compound & case & method & remark & O 1s BE shift (initial state only) vs. mean O BE of the defect-free film [eV] & defect-induced initial-state shift in the O 1s binding energy of the same atom [eV] \\
\hline
amorphous InGaZnO4 with a low mass density of 4.75 g cm⁻³ & O atom (bonded to 1 In and 2 Ga; 2.25 Å from the defect) at interstitial H (charge -1; as H on metal; nearest metals Ga at 1.6 Å, Ga at 2.0 Å, Ga at 2.8 Å, Zn at 3.3 Å and In at 3.4 Å) & r2SCAN & not checked against measurements; a learned potential made the glass; usually not the lowest form at this charge; without the cell's charged background, about 0.2 eV higher per unit of positive charge; with the core hole its sign may differ & -0.13 & -0.21 \\